InGaZnO<sub>4</sub> in a low-density amorphous state at 5.53 g/cm³, Zn atom (bonded to 4 O; to 5 O without the defect; 2.86 Å from the defect) at interstitial H (charge -1; as H on metal; nearest metals Zn at 1.7 Å, In at 1.9 Å, Zn at 2.9 Å, In at 2.9 Å and In at 3.4 Å) / HSE06 on r2SCAN geometries (remark: such values missed their lab check; a learned potential made the glass; usually not the lowest form at this charge) / quadrupole coupling C_Q of ⁶⁷Zn -17.2 MHz
monoclinic ZrO<sub>2</sub> in P2<sub>1</sub>/c, O-site C next to an O monovacancy, charge -1, spin 1/2, on the O site with 4 Zr at a mean 2.21 Å and the O site with 3 Zr at a mean 2.09 Å, about C1 symmetry, nucleus: Zr with 6 O at 2.04 to 2.28 Å, with the most spin / r2SCAN on HSE06 geometries (remark: not checked against measurements) / quadrupole coupling eQVzz/h of ⁹¹Zr -51.4 MHz
beta-Si<sub>3</sub>N<sub>4</sub> in P6<sub>3</sub>/m, N interstitial, charge +2, Cs symmetry, atom: the defect's N, with 1 N and 1 Si as neighbours / r2SCAN / bond angle N-N-Si 163 degrees
the gas-phase silylation NbBr5 + SiH4 → Nb(SiH3)Br4 + HBr / transition-state theory with Eckart tunneling on PBE0-D3(BJ)//ωB97X-D3(BJ) (remark: not checked against measurements) / log10 of the rate constant in cm³ molecule⁻¹ s⁻¹ (100 °C, high-pressure limit) -27.0 / log10 of the rate constant in cm³ molecule⁻¹ s⁻¹ (200 °C, high-pressure limit) -24.0 / log10 of the rate constant in cm³ molecule⁻¹ s⁻¹ (300 °C, high-pressure limit) -22.1 / log10 of the rate constant in cm³ molecule⁻¹ s⁻¹ (400 °C, high-pressure limit) -20.6
clean Mo(110) surface, reaction [C2H3N3]* + Mo(CO)6 → [C2H3N3]Mo(CO)5* + CO at a full inhibitor layer of 1,2,4-triazole (bound by triazole → C2H3N3*; 2.6 per nm²), 1.54 nm² periodic slab model / optB88-vdW//r2SCAN+rVV10 (remark: not checked against measurements) / reaction energy (from the separated reactants to the adsorbed products) -1.51 eV / reaction energy (from the separated reactants to the separated products) -0.11 eV
acetylacetone (enol) adsorbed on fluorinated monoclinic HfO2(001), with 7.6 bridging F per nm², coverage 0.95 per nm², intact / RPA+rSE@PBEsol//r2SCAN+rVV10 (remark: not checked against measurements; one of several forms of this termination; the surface is metastable, as it has a lower form) / adsorption energy (negative if bound) -1.56 eV
gas-phase reaction GeMe3(dmp) → GeMe3 + dmp, dmp: 3-dimethylaminopropyl / ωB97M(2)//PBE0-D3(BJ) (remark: not checked against measurements) / bond dissociation enthalpy at 298 K 332.6 kJ/mol
supported Co_6 cluster on the θ-TaN(0001) surface with a complete NH layer in the next N positions, most stable configuration found, no reaction with the surface / r2SCAN+rVV10 (remark: this method missed its lab check; rests on an intact structure that is metastable against reacting with the surface; the program warned about an electronic state; the slab's magnetism may be an artefact; an idealized termination) / binding energy per atom against isolated adatoms (positive if bound) -0.08 eV / energy to detach one atom as an isolated adatom -0.04 eV / binding energy per atom against free atoms (positive if bound) 2.87 eV / energy to split into adsorbed clusters of 4 and 2 atoms 0.20 eV / energy to split into adsorbed clusters of 3 and 3 atoms -1.75 eV
amorphous SiO<sub>2</sub> with 4.1 OH per 100 Å² of surface, inhibitor layer of 1,3-dimethylimidazol-2-ylidene (bound by IMe + H* → C5H9N2*), 1.45 nm² periodic slab model / HSE06-D3(BJ)//r2SCAN+rVV10 (remark: r2SCAN+rVV10 missed its lab check on layers' densities and losses; one more molecule would fit; one patch of a glass that a learned potential made; the slab has a lower form) / saturation coverage (until sites run out or further molecules gain over 0.6 eV less than the first) 0.7 molecules per nm²
reaction Ru(cymene)(chd)(g) + 32 N2O(g) → Ru(s) + 16 CO2(g) + 11 H2(g) + 32 N2(g), chd: 1,3-cyclohexadiene, cymene: p-cymene / rev-vdW-DF2 (remark: this method missed its lab check, putting depositions too far uphill) / electronic reaction energy -70.61 eV / reaction free energy with each gas at 1 bar (200 °C) -91.46 eV / reaction free energy with each gas at 1 bar (300 °C) -95.09 eV / reaction free energy with each gas at 1 bar (400 °C) -98.81 eV
SiH4 adsorbed on Cu(100), with half a layer of Cl in fourfold hollows (c(2×2)), 0.99 intact molecules per nm² / rev-vdW-DF2 (remark: not checked against measurements) / adsorption energy (negative if bound) -0.16 eV
α-Al<sub>2</sub>O<sub>3</sub>, Al-site Ge next to the H interstitial, charge -1, spin 1/2, about C3 symmetry, nucleus: H with 1 Ge at 1.48 Å and 1 Al at 1.84 Å, part of the defect, 1.48 Å from the atom with the most spin / HSE06 / principal ¹H hyperfine value (smallest in size) 136 MHz / principal ¹H hyperfine value (middle in size) 136 MHz / principal ¹H hyperfine value (largest in size) 144 MHz
diamond cubic Si in Fd-3m, Se on Si's site, net spin 1 μB at charge +1 and 0 μB at charge 0 / DD-r2SCAN (remark: from an extrapolated curve; such barriers missed their lab check, and real ones can be far lower) / classical capture barrier from the configuration-coordinate curves (electron capture at charge +1) 1.41 eV
amorphous InGaZnO_x (In/Ga/Zn molar ratio 2/1/2), O atom (bonded to 2 In and 1 Zn; 3.64 Å from the defect) at interstitial H (charge +1; as a hydroxyl; nearest metals In at 2.5 Å, In at 2.7 Å, In at 2.8 Å, Zn at 2.8 Å and In at 2.9 Å) / r2SCAN (remark: such values missed their lab check; a learned potential made the glass; includes a lasting rearrangement of the glass) / quadrupole coupling C_Q of ¹⁷O 5.80 MHz / field-gradient asymmetry η 0.45
splitting of cyclo[CH<sub>2</sub>CH<sub>2</sub>CH<sub>2</sub>CHCHCH] into cyclohexa-1,3-diene and atomic hydrogen on tungsten (110) (all species adsorbed), chd: 1,3-cyclohexadiene / rev-vdW-DF2 (remark: this method missed its lab check) / activation barrier from the adsorbed reactant 0.26 eV
dissociation of adsorbed C<sub>2</sub>H<sub>5</sub> into adsorbed CH<sub>3</sub>CH and H on Rh(211) / harmonic transition-state theory on RPBE//rev-vdW-DF2 / log10 of the forward rate constant in s⁻¹ (200 °C) 10.4 / log10 of the forward rate constant in s⁻¹ (300 °C) 10.8 / log10 of the forward rate constant in s⁻¹ (400 °C) 11.2 / log10 of the backward rate constant in s⁻¹ (300 °C, per site at unit coverages) 8.4
cubic ZrC in Fm-3m, H<sub>i</sub> diffusion, H<sub>2</sub> pressure of 1 bar, dilute-solution approximation, neglecting tunneling and compound formation / r2SCAN+rVV10 + harmonic transition-state theory on rescaled r2SCAN geometries and vibrations (remark: not checked against measurements) / log10 of the permeability in atoms/(m s) (100 °C) 1.8 / log10 of the permeability in atoms/(m s) (400 °C) 9.4 / log10 of the permeability in atoms/(m s) (800 °C) 12.9
N<sub>2</sub>O on mono-H-terminated Ge(100)-(2×1), both dimer atoms carrying one H each, 0.78 intact molecules per nm² / r2SCAN+rVV10 / shortest nonbonded distance from adsorbate O to surface Ge 3.41 Å / largest change in N-O bond length on adsorption 0.003 Å / largest change in N-N bond length on adsorption -0.001 Å
N_O defect in a-In-Ga-Zn-O with a cation ratio of In:Ga:Zn = 4:1:1, at an O site with original In–O bond lengths of 2.08, 2.12 and 2.13 Å, E<sub>F</sub> at the CBM, referenced to ½N<sub>2</sub> and ½O<sub>2</sub> / DD-PBE0 (remark: a learned potential made the glass; not checked against measurements, and a related check on crystals missed; one site in one model) / formation energy (charge +1) 5.40 eV / formation energy (charge -1) 4.57 eV
SnS-structured monolayer SnTe, strain: -1% biaxial, structure: nonpolar, lattice: as in the polar phase / LDA (remark: not checked against measurements; it has no polar well) / energy relative to the polar form 0.00 meV per 4-atom cell
O vacancy near the nitrided SiO<sub>2</sub>/4H-SiC interface (polar faces), depth 5.4 Å in a-SiO<sub>2</sub> from interface 2, C-face 4H-SiC(000-1)/nitrided SiO<sub>2</sub>, site bound to 2 Si / HSE06 (remark: one site in one model; a lower state of another sort isn't counted; not converged with the cell's size; this method missed its lab check; includes rebonding) / mass-weighted displacement ΔQ between the charge states (+2/0) 9.8 amu^½ Å
transfer of one chlorine atom from adsorbed Al(N(CH<sub>3</sub>)<sub>2</sub>)Cl<sub>2</sub> to the Al/Ir-terminated IrAl(110) surface leaving adsorbed Al(N(CH<sub>3</sub>)<sub>2</sub>)Cl / harmonic transition-state theory on r2SCAN+rVV10//rev-vdW-DF2 (remark: the same calculation in rev-vdW-DF2 missed its lab check on barriers) / log10 of the forward rate constant in s⁻¹ (200 °C) 9.5 / log10 of the forward rate constant in s⁻¹ (300 °C) 10.1 / log10 of the forward rate constant in s⁻¹ (400 °C) 10.6 / log10 of the backward rate constant in s⁻¹ (300 °C, per site at unit coverages) 9.4 / log10 of the reaction probability per collision from the gas (300 °C) 0.0
aqueous cleavage of the Si-Si bond of SiH-Si across the dimer of a nine-atom cage cut from Si(100) and capped with H (a cluster model of silicon) by F⁻, 3 additional explicit water molecules, 1 M etchant, associative mechanism / ωB97M-V/SMD//B3LYP-D4 (remark: this method missed its lab check; the change with temperature is unreliable) / Gibbs energy barrier at 80 °C (largest rise from the reactants or any minimum reached first) 94.0 kJ/mol / log10 of the Eyring rate per bond in s⁻¹ (80 °C, 1 mol/L of etchant) -1.0
clean InP(001)-2×4 with mixed dimers, neutral Mg atom on In's site, 2.77 nm² cell / rev-vdW-DF2//r2SCAN+rVV10 (remark: r2SCAN+rVV10 missed its lab check) / segregation energy from the sixth atomic layer to the top atomic layer (negative if favourable) 0.27 eV / segregation energy from the sixth atomic layer to the second atomic layer (a fourfold site next to one cation) (negative if favourable) -0.04 eV / segregation energy from the sixth atomic layer to the second atomic layer (a fourfold site next to two cations) (negative if favourable) 0.13 eV / segregation energy from the sixth atomic layer to the second atomic layer (a threefold site next to one cation) (negative if favourable) -0.09 eV / segregation energy from the sixth atomic layer to the fourth atomic layer (negative if favourable) -0.20 eV
amorphous oxide of In and Zn in the atomic ratio 1:3, O atom (bonded to 1 In and 3 Zn; 2.93 Å from the defect) at an O vacancy (charge 0; the missing O was bonded to 1 In and 3 Zn; nearest metals Zn at 1.7 Å, In at 1.9 Å, Zn at 2.1 Å, Zn at 2.4 Å and Zn at 3.2 Å) / r2SCAN (remark: such values missed their lab check; a learned potential made the glass; it may ionize in a larger cell) / quadrupole coupling C_Q of ¹⁷O 1.90 MHz / field-gradient asymmetry η 0.86